Simulation summary

Formula	Symmetry	System	Theory	Remark	Result
aqueous Si(OH)₃-SnH₃ + OH⁻ reaction (Si–Sn cleavage, SiGeSn cluster model)	-	3 further explicit waters, etchant at 1 mol/L, associative path	ωB97M-V/SMD//B3LYP-D4	this method missed its lab check	electronic energy change on forming the reactant complex from the isolated reactants -96.2 kJ/mol; electronic energy of TS1 (Si–O bond formation and H transfer) relative to the separated reactants -44.6 kJ/mol; electronic energy of adduct IM1 with respect to the separated reactants -75.8 kJ/mol; electronic energy change from the isolated reactants to transition state 2 (Si-Sn bond dissociation) -56.3 kJ/mol; relative electronic energy of the second intermediate (bond cleaved, new group at the center, separated reactants set to zero) -155.4 kJ/mol; electronic energy of the third transition state (hydrogen transfer) with respect to the separated reactants -101.5 kJ/mol
amorphous SiO2 with 4.1 OH per nm²	-	Hf(NO3)4 adsorbed, 1.45 nm² cell	r²SCAN+rVV10	not checked against measurements; one patch of a glass that a learned potential made; the slab has a lower form	molecular adsorption energy (negative if bound) -1.58 eV
the gas-phase dissociative electron attachment e⁻ + Ge(dmamp) → Ge + dmamp⁻	-	dmamp: 1-dimethylamino-2-methyl-2-propoxo	r²SCAN-D4//ωB97X-D3(BJ)	not checked against measurements; an atom's spin-orbit lowering may be too small	thermochemical reaction threshold ΔE(0 K) 2.39 eV
AbC/AcB structure of antiparallel (AP) bilayer SnSe₂	-	under a vertical pressure of 2 GPa, sites lettered from the bottom, anions in capitals	HSE06 on r²SCAN+rVV10 geometries	not checked against measurements	V_top − V_bottom (mean electrostatic potential at each layer's atoms) 32.2 mV
ring cleavage of surface-bound cyclo[CCH(O)CCHCHCH] to give the open-chain species CCHCHCHCCHO* on Mo(111)	-	-	RPBE//rev-vdW-DF2	-	transition-state energy relative to the adsorbed reactant 0.86 eV
the gas-phase dissociative ionization e⁻ + TiCl(OEt) → TiCl + OEt⁺ (rearranged) + 2 e⁻	-	-	CCSD(T)//ωB97X-D3(BJ)	not checked against measurements	thermochemical reaction threshold ΔE(0 K) 11.44 eV
a-Si₂N₂O (1.7 NH₂ nm⁻², 3.4 OH nm⁻², 3.4 NH nm⁻²)	-	etch step (*NH)(*O)SiF2 + H2O(g) → (*NH)SiF2(OH) + *OH (H2O breaking the Si-O back bond; once the site has reacted with 1 HF), at the Si that starts bonded to F at 1.58, F at 1.60, O at 1.62 and N at 1.68 Å, whose 1.62 Å bond breaks, 1.18 nm² cell	HSE06-D3(BJ)//r²SCAN+rVV10	its edge-sharing tetrahedra may be unusually reactive; one patch of a glass that a learned potential made; one site of one small amorphous model; the surface is metastable, as it has a lower form	computed E_g of the thin slab with adsorbed products, surface states included 5.20 eV
SiH₂Cl₂ adsorbed on Cl-terminated Ge(100)-(2×1) with one Cl per dimer atom	-	coverage 0.78 per nm², intact	r²SCAN+rVV10	-	minimum non-bonding separation of adsorbate Si from surface Cl 3.54 Å; largest Si-H bond length change upon adsorption -0.003 Å; largest Si-Cl bond length change upon adsorption 0.003 Å
amorphous In-Zn oxide (In:Zn = 1:1)	-	O atom (bonded to 2 In and 2 Zn at 2.01 to 2.18 Å), defect-free, quenched sample 3	LAK on r²SCAN geometries	such values missed their lab check; a learned potential made the glass	oxygen-17 quadrupolar coupling C_Q 2.61 MHz
the asymmetric 95° grain boundary (-1 -1 0)/(-1 0 1) in FeB-type TiSi	-	-	LAK + Landauer transport	the same calculation in r2SCAN missed its lab check on pure metals' clean boundaries; may depend on the cell's size; may not be converged	resistance–area product (RA) 5.94 fΩ m²; average electron reflection coefficient, incident from the (1̄ 1̄ 0) grain 59.3 %; average electron reflection coefficient, incident from the (1̄ 0 1) grain 57.5 %; G/A (Landauer) 0.09838 ×10¹⁵ S/m²
gaseous RuF2Cl⁺	-	quintet, cation of: chlorodifluororuthenium	r²SCAN-D4//ωB97X-D3(BJ)	a ground state's spin is unsure	electronic energy of the triplet state with respect to the quintet state 0.19 eV
amorphous In-Ga-Zn oxide (In:Ga:Zn = 10:1:1)	-	O atom (neighbours In at 2.14 Å (which has 6 O), In at 2.17 Å (6 O), In at 2.20 Å (6 O)), defect-free, quenched sample 1, 1 eV broadening, energy scale calibrated to ZnO's measured peak	r²SCAN with half a core hole	not checked against measurements; a learned potential made the glass	σ_peak (O K-edge absorption, 1st of 3 peaks) 1.26 Mb; O K-edge absorption cross section at the 2nd of 3 peaks 1.02 Mb; O K-edge XAS peak height (absolute cross section, 3rd of 3 peaks) 0.41 Mb
3C-silicon carbide	F4̄3m, #216	Mn at an interstitial site (Mnᵢ), in the lowest form on its migration path	GGA-PBEsol	not checked against measurements	trace of the relaxation volume tensor for q = +2, E_F at the VBM 11.1 Å³; relaxation volume in charge state +2 with the Fermi level at the conduction band minimum 9.8 Å³
interstitial H in a stack of orthorhombic Hf0.5Zr0.5O2 between W(001) electrodes with 6.0 more O per nm²	-	in the electrode's outer plane at interface 1, 7.5×10¹³ per cm²	HSE	one site in one model; not checked against measurements	defect formation energy at the electrode Fermi level, referenced to H₂ molecules -0.32 eV
gallium nitride	-	Hf incorporated on the Ga sublattice (Hf_Ga), charge +1	r²SCAN	-	mean Bader charge on 4 N atoms at 2.0 Å from the defect centre -1.65 e; net Bader charge of one nitrogen atom located 3.1 Å from the centre of the defect -1.63 e; mean Bader charge on 9 Ga atoms at 3.2 Å from the defect centre 1.61 e; mean Bader charge on 3 Ga atoms at 3.3 Å from the defect centre 1.61 e
tantalum nitride	P6̄m2, #187	freestanding (101̄0) thin film (t = 0.76 nm), 6 atomic layers, unlike faces with the top one Ta-terminated	PBEsol on rescaled r²SCAN geometries	-	Fermi-level DOS per atom 0.323 states/(eV atom)
gas-phase dissociative ionization e⁻ + PH(NHMe)2 → P(NHMe)2 + H⁺ + 2 e⁻	-	-	CCSD(T)//ωB97X-D3(BJ)	not checked against measurements	thermochemical reaction threshold ΔE(0 K) 16.91 eV
interstitial H in amorphous In-Zn oxide (In:Zn = 1:5)	-	Fermi level at the conduction band minimum, against ½H2	DD-PBE0	a learned potential made the glass; not checked against measurements	spread (σ) between samples of the formation energy at the lowest-energy site, charge state +1 0.11 eV; SD over samples of E_f at the most stable site (q = -1, hydride only at q = -1) 0.31 eV
Ba	Im-3m	r2SCAN structure	r²SCAN	the structure isn't fully relaxed	ballistic conductance per unit area across the (001) plane 0.287 ×10¹⁵ S/m²; ballistic conductance per unit area across the (110) plane 0.295 ×10¹⁵ S/m²; ballistic conductance per unit area across the (111) plane 0.294 ×10¹⁵ S/m²
dissociative ionization of gaseous ReO₂(NH₂) into ReO(NH₂) + O⁺ + 2 e⁻ by electron impact	-	-	r²SCAN-D4//ωB97X-D3(BJ)	not checked against measurements	thermochemical reaction threshold ΔE(0 K) 21.16 eV
amorphous In2O3	-	O atom (bonded to 4 In at 2.10 to 2.23 Å), defect-free, quenched sample 3	HSE06 on r²SCAN geometries	such values missed their lab check; a learned potential made the glass	oxygen-17 quadrupolar coupling C_Q 2.56 MHz
CaCu₄In	F4̄3m, #216	r2SCAN structure	r²SCAN + spin-orbit coupling + Boltzmann transport with a constant relaxation time	the same calculation in r2SCAN missed its lab check on Hall coefficients for a constant mean free path; the mean Hall coefficient's sign depends on the scattering that is assumed	ordinary Hall coefficient for ω_cτ ≪ 1 at 295 K (R_H < 0 for electrons) -0.093 ×10⁻¹⁰ m³/C
(001) face of bare monoclinic WO₃	-	ordered monolayer of the alcohol C4H10O (R-OH → RO* + H*, R = butyl, H* on a surface anion), 1.84 molecules per nm², 1 per cell	optB88-vdW on rev-vdW-DF2 geometries	not checked against measurements; protons moved, so the layer isn't quite the equation's product	SAM formation energy per molecule vs the unfunctionalized surface and gas-phase precursor (negative if exothermic) -1.63 eV
cleavage of the Si–Si bond in the Si cluster model Si(OH)₃-SiH₃ by aqueous HF₂⁻	-	3 further explicit waters, etchant at 1 mol/L, an alternative to the lowest path found, associative path	ωB97M-V/C-PCM//B3LYP-D4	this method missed its lab check	Δ‡G at 25 °C (greatest increase from the reactants or any preceding local minimum) 53.1 kJ/mol